{"compound": "HfTi3H8", "space_group": "I4/mmm", "method": "GGA-PBEsol", "average volume per atom [Å³/atom]": 7}
{"compound": "RuCuAg", "space_group": "P3m1, No. 156", "method": "r²SCAN", "average volume per atom [Å³/atom]": 14}
{"compound": "Zr3Si", "space_group": "Pm-3m", "method": "revPBE", "average volume per atom [Å³/atom]": 20}
{"compound": "AlB2-type TiB2", "space_group": "P6/mmm", "experiment": "density 4.52 g/cm³ (AlB2 type, X-ray density), a = 3.03, c = 3.21 Å (AlB2 type)", "method": "GGA-PBEsol", "D_calc [g cm⁻³]": 4.593, "⟨d_NN⟩ [Å]": 1.948, "a-axis lattice constant [Å]": 3.018, "c-axis length [Å]": 3.185, "mean bond length between the Ti site and its 12 nearest neighbours [Å]": 2.360}